When wurtzite GaN alloyed with Lu at 16.7% of the cation sites (cell and ions relaxed to zero stress, single Ga40Lu8N48 SQS cell) is calculated with PBEsol (remark: the same calculation in r2SCAN+rVV10 missed its lab check), the ion-clamped dielectric constant perpendicular to c is 6.13 and the electronic dielectric constant along [0001] is 6.31.

When calcium- and zirconium-codoped wurtzite AlN, with 8.33% and 8.33% of cation sites occupied, respectively ((0001) film, in-plane biaxial strain 0%, a single quasi-random Al40Ca4Zr4N48 configuration) is calculated with PBEsol (remark: the same calculation in r2SCAN+rVV10 missed its lab check), the ion-clamped dielectric constant perpendicular to c is 5.11 and the electronic dielectric constant along [0001] is 5.38.

When wurtzite GaN alloyed with Lu at 16.7% of the cation sites ((0001) film, in-plane biaxial strain -1%, a single quasi-random Ga40Lu8N48 configuration) is calculated with r²SCAN (remark: the same calculation in r2SCAN+rVV10 missed its lab check), the ion-clamped dielectric constant perpendicular to c is 5.57 and the electronic dielectric constant along [0001] is 5.76.

We ran r²SCAN on wurtzite AlN alloyed with Er at 25% of the cation sites (cell and ions relaxed to zero stress, single Al36Er12N48 SQS cell) (remark: the same calculation in r2SCAN+rVV10 missed its lab check) and found that its ion-clamped dielectric constant perpendicular to c is 4.90 and its electronic dielectric constant along [0001] is 5.03.

We ran r²SCAN on wurtzite GaN alloyed with In at 8.33% of the cation sites ((0001) film, in-plane biaxial strain +1%, a single quasi-random Ga44In4N48 configuration) (remark: the same calculation in r2SCAN+rVV10 missed its lab check) and found that its ion-clamped dielectric constant perpendicular to c is 5.64 and its electronic dielectric constant along [0001] is 5.72.

We ran LDA on magnesium- and hafnium-codoped wurtzite AlN, with 16.7% and 16.7% of cation sites occupied, respectively ((0001) film, in-plane biaxial strain 0%, a single quasi-random Al32Mg8Hf8N48 configuration) (remark: the same calculation in r2SCAN+rVV10 missed its lab check) and found that its ion-clamped dielectric constant perpendicular to c is 5.14 and its electronic dielectric constant along [0001] is 5.44.

We ran r²SCAN on wurtzite Zn0.67Mg0.33O with uncompensated vacancies on 4.17% of the O sites (stress-free, one quasi-random Zn32Mg16O46 cell) (remark: the same calculation in r2SCAN+rVV10 missed its lab check) and found that its ion-clamped dielectric constant perpendicular to c is 3.83 and its electronic dielectric constant along [0001] is 3.94.

We ran LDA on calcium- and zirconium-codoped wurtzite AlN, with 16.7% and 16.7% of cation sites occupied, respectively ((0001) film, in-plane biaxial strain -3%, a single quasi-random Al32Ca8Zr8N48 configuration) (remark: the same calculation in r2SCAN+rVV10 missed its lab check) and found that its ion-clamped dielectric constant perpendicular to c is 5.59 and its electronic dielectric constant along [0001] is 5.76.

When wurtzite AlN alloyed with Sc at 50% of the cation sites ((0001) film, in-plane biaxial strain 0%, a single quasi-random Al24Sc24N48 configuration) is calculated with r²SCAN+rVV10 (remark: this method missed its lab check), the ion-clamped dielectric constant perpendicular to c is 5.36 and the electronic dielectric constant along [0001] is 5.72.

We ran r²SCAN on beryllium- and titanium-codoped wurtzite AlN, with 16.7% and 16.7% of cation sites occupied, respectively (cell and ions relaxed to zero stress, single Al32Be8Ti8N48 SQS cell) (remark: the same calculation in r2SCAN+rVV10 missed its lab check) and found that its ion-clamped dielectric constant perpendicular to c is 5.05 and its electronic dielectric constant along [0001] is 5.39.

When calcium- and hafnium-codoped wurtzite AlN, with 8.33% and 8.33% of cation sites occupied, respectively ((0001) film, in-plane biaxial strain -1%, a single quasi-random Al40Ca4Hf4N48 configuration) is calculated with LDA (remark: the same calculation in r2SCAN+rVV10 missed its lab check), the ion-clamped dielectric constant perpendicular to c is 4.93 and the electronic dielectric constant along [0001] is 5.20.

When wurtzite GaN with Zn on 25% of the cation sites and Ti on 25% of the cation sites (stress-free, one quasi-random Ga24Zn12Ti12N48 cell) is calculated with PBEsol (remark: the same calculation in r2SCAN+rVV10 missed its lab check), the ion-clamped dielectric constant perpendicular to c is 7.15 and the electronic dielectric constant along [0001] is 7.41.

We ran PBEsol on wurtzite GaN alloyed with Gd at 16.7% of the cation sites ((0001) film, in-plane biaxial strain +3%, a single quasi-random Ga40Gd8N48 configuration) (remark: the same calculation in r2SCAN+rVV10 missed its lab check) and found that its ion-clamped dielectric constant perpendicular to c is 6.67 and its electronic dielectric constant along [0001] is 6.68.

We ran r²SCAN on wurtzite AlN alloyed with Dy at 8.33% of the cation sites (cell and ions relaxed to zero stress, single Al44Dy4N48 SQS cell) (remark: the same calculation in r2SCAN+rVV10 missed its lab check) and found that its ion-clamped dielectric constant perpendicular to c is 4.47 and its electronic dielectric constant along [0001] is 4.63.

When wurtzite GaN with Mg on 8.33% of the cation sites and Zr on 8.33% of the cation sites ((0001) film at 0% biaxial strain, one quasi-random Ga40Mg4Zr4N48 cell) is calculated with PBEsol (remark: the same calculation in r2SCAN+rVV10 missed its lab check), the ion-clamped dielectric constant perpendicular to c is 6.10 and the electronic dielectric constant along [0001] is 6.31.

We ran HSE06 on wurtzite Al0.67Sc0.33N alloyed with Si at 2.08% of the metal sites and C at 2.08% of the non-metal sites (cell and ions relaxed to zero stress, single Al31Sc16SiCN47 SQS cell) (remark: the same calculation in r2SCAN+rVV10 missed its lab check) and found that its ion-clamped dielectric constant perpendicular to c is 4.79 and its electronic dielectric constant along [0001] is 5.03.

When wurtzite GaN alloyed with La at 16.7% of the cation sites ((0001) film, in-plane biaxial strain +3%, a single quasi-random Ga40La8N48 configuration) is calculated with r²SCAN (remark: the same calculation in r2SCAN+rVV10 missed its lab check), the ion-clamped dielectric constant perpendicular to c is 6.43 and the electronic dielectric constant along [0001] is 6.30.

We ran r²SCAN+rVV10 on Zn-substituted wurtzite Al0.75Sc0.25N, 18.8% on cation sites, with 6.25% of N sites vacant to compensate (cell and ions relaxed to zero stress, single Al27Sc12Zn9N45 SQS cell) (remark: this method missed its lab check) and found that its ion-clamped dielectric constant perpendicular to c is 5.09 and its electronic dielectric constant along [0001] is 5.43.

When wurtzite Al0.75Sc0.25N alloyed with Ga at 16.7% of the cation sites ((0001) film, in-plane biaxial strain 0%, a single quasi-random Al28Sc12Ga8N48 configuration) is calculated with r²SCAN+rVV10 (remark: this method missed its lab check), the ion-clamped dielectric constant perpendicular to c is 4.97 and the electronic dielectric constant along [0001] is 5.18.

When wurtzite Al0.83Sc0.17N alloyed with Lu at 16.7% of the cation sites (cell and ions relaxed to zero stress, single Al32Sc8Lu8N48 SQS cell) is calculated with r²SCAN+rVV10 (remark: this method missed its lab check), the ion-clamped dielectric constant perpendicular to c is 5.01 and the electronic dielectric constant along [0001] is 5.20.

We ran r²SCAN+rVV10 on wurtzite AlN with Be on 25% of the cation sites and Sn on 25% of the cation sites (stress-free, one quasi-random Al24Be12Sn12N48 cell) (remark: this method missed its lab check) and found that its ion-clamped dielectric constant perpendicular to c is 5.12 and its electronic dielectric constant along [0001] is 5.32.

When wurtzite GaN with La on 8.33% of the cation sites ((0001) film at +2% biaxial strain, one quasi-random Ga44La4N48 cell) is calculated with LDA (remark: the same calculation in r2SCAN+rVV10 missed its lab check), the ion-clamped dielectric constant perpendicular to c is 6.36 and the electronic dielectric constant along [0001] is 6.34.

We ran r²SCAN on lithium- and indium-codoped wurtzite ZnO, with 4.17% and 4.17% of cation sites occupied, respectively (cell and ions relaxed to zero stress, single Zn44Li2In2O48 SQS cell) (remark: the same calculation in r2SCAN+rVV10 missed its lab check) and found that its ion-clamped dielectric constant perpendicular to c is 4.34 and its electronic dielectric constant along [0001] is 4.40.

We ran r²SCAN on wurtzite ZnO alloyed with Mg at 33.3% of the cation sites (cell and ions relaxed to zero stress, single Zn32Mg16O48 SQS cell) (remark: the same calculation in r2SCAN+rVV10 missed its lab check) and found that its ion-clamped dielectric constant perpendicular to c is 3.63 and its electronic dielectric constant along [0001] is 3.70.